Calculated properties

* O_i near the a-HfO$_2$/a-In$_3$GaZn$_2$O$_8$ interface, 4.3 Å into the amorphous In3GaZn2O8 from interface 2, bonded to 1 In + 2 O at charge +2, bonded to 3 In + 1 Zn at charge -2: hybrid DFT (HSE06) (remark: one site in one model; a metastable level; the glass itself may hold the carrier; includes a wider rearrangement of the stack; not converged with the cell's size; this method missed its lab check) transition level above valence band of amorphous In3GaZn2O8 (0/-1) 1.82 eV, transition level below conduction band of amorphous In3GaZn2O8 (0/-1) 0.45 eV, transition level above valence band of amorphous HfO2 (0/-1) 1.95 eV, transition level below conduction band of amorphous HfO2 (0/-1) 3.60 eV, transition level above valence band of amorphous In3GaZn2O8 (-1/-2) 0.87 eV, transition level below conduction band of amorphous In3GaZn2O8 (-1/-2) 1.39 eV
* O-site N near the a-Al$_2$O$_3$/a-In$_3$GaZn$_2$O$_8$ interface, 6.9 Å into the amorphous In3GaZn2O8 from interface 1, at a site bonded to 1 Ga + 1 In + 2 Zn: HISS (remark: one site in one model; includes a wider rearrangement of the stack; not converged with the cell's size; the same calculation in HSE06 missed its lab check) transition level above valence band of amorphous In3GaZn2O8 (+5/+3) 2.04 eV